Simulation summary

BaCd (Pm-3m); r2SCAN; a-axis lattice constant: 4.230 Å; density: 5.477 g/cm³; mean distance to the closest neighbouring atom: 3.664 Å; min. internuclear distance: 3.664 Å; vs experiment: a = 4.207 Å (CsCl type)
CrAu5 (Cmmm), Co substituting for Cr, 1 in 4; r2SCAN; a-axis lattice constant: 4.121 Å; unit-cell parameter b: 12.25 Å; cell parameter along the c axis: 4.062 Å; average distance from the dopant site to its 12 nearest neighbors: 2.859 Å; lattice volume change on a per-atom basis: -0.641 %
Mo2SnS6 (P3m1), vanadium atom occupying a molybdenum lattice site (site 1 of 2), 1 in 8; r²SCAN+rVV10; a-axis lattice constant: 3.317 Å; cell parameter along the c axis: 18.30 Å; average distance from the dopant site to its 6 nearest neighbors: 2.389 Å; lattice volume change on a per-atom basis: -0.634 %
ordered Ge0.6875Si0.3125 (Cm), P_Ge (site 8 of 11), 1 in 33; r2SCAN; a-axis lattice constant: 6.837 Å; unit-cell parameter b: 3.959 Å; cell parameter along the c axis: 25.80 Å; average distance from the dopant site to its 4 nearest neighbors: 2.371 Å; lattice volume change on a per-atom basis: -0.459 %
SrGa2S4 (I422); HSE06; a-axis lattice constant: 7.457 Å; cell parameter along the c axis: 5.975 Å; density: 3.551 g/cm³; mean distance to the closest neighbouring atom: 2.412 Å; mean Ga–neighbor distance (4 nearest neighbors): 2.287 Å
In5Ga2As7 (R3m), Ge_Ga (site 1 of 2), 25% Ge; r2SCAN; a-axis lattice constant: 4.264 Å; cell parameter along the c axis: 72.19 Å; average distance from the dopant site to its 4 nearest neighbors: 2.513 Å; lattice volume change on a per-atom basis: 0.732 %
Ga2AlNP2 (I-4m2); r2SCAN; a-axis lattice constant: 3.647 Å; cell parameter along the c axis: 15.37 Å
SrCo2GeN (Cmcm); r2SCAN; a-axis lattice constant: 3.914 Å; unit-cell parameter b: 10.76 Å; cell parameter along the c axis: 6.794 Å
V3Fe (Pm-3n), Cr_Fe, 1 in 8; r2SCAN; a-axis lattice constant: 4.623 Å; average distance from the dopant site to its 12 nearest neighbors: 2.595 Å; lattice volume change on a per-atom basis: 0.551 %
CdSnO3 (Pnma), Bi substituting for Cd, 1 in 8; r2SCAN; a-axis lattice constant: 5.640 Å; unit-cell parameter b: 7.963 Å; cell parameter along the c axis: 5.526 Å; average distance from the dopant site to its 8 nearest neighbors: 2.504 Å; lattice volume change on a per-atom basis: 2.402 %
NaCl-type UAs, Y_U, 1 in 16; PBEsol; a-axis lattice constant: 5.690 Å; average distance from the dopant site to its 6 nearest neighbors: 2.849 Å; lattice volume change on a per-atom basis: 0.170 %
SnTi3O7 (P21/m), Tl substituting for Sn, 1 in 4; HSE06; a-axis lattice constant: 6.551 Å; unit-cell parameter b: 3.761 Å; cell parameter along the c axis: 10.78 Å; average distance from the dopant site to its 5 nearest neighbors: 2.761 Å; lattice volume change on a per-atom basis: 0.343 %
Sc2S3 (Fddd), Ga_Sc (site 2 of 2), 1 in 16; HSE06; a-axis lattice constant: 7.386 Å; unit-cell parameter b: 10.40 Å; cell parameter along the c axis: 22.07 Å; average distance from the dopant site to its 6 nearest neighbors: 2.515 Å; lattice volume change on a per-atom basis: -0.595 %
Hg3STe2 (I-4m2), N_S, 1 in 5; PBEsol; a-axis lattice constant: 4.391 Å; cell parameter along the c axis: 18.99 Å; average distance from the dopant site to its 4 nearest neighbors: 2.197 Å; lattice volume change on a per-atom basis: -3.026 %
CdZnSiO4 (Cm), In_Zn (3-fold site), 1 in 4; r2SCAN; a-axis lattice constant: 10.57 Å; unit-cell parameter b: 5.672 Å; cell parameter along the c axis: 6.743 Å; average distance from the dopant site to its 3 nearest neighbors: 2.061 Å; lattice volume change on a per-atom basis: 6.676 %
In2NP (P3m1), O substituting for N (site 2 of 4), 1 in 12; r2SCAN; a-axis lattice constant: 3.868 Å; cell parameter along the c axis: 25.20 Å; average distance from the dopant site to its 4 nearest neighbors: 2.342 Å; lattice volume change on a per-atom basis: 0.344 %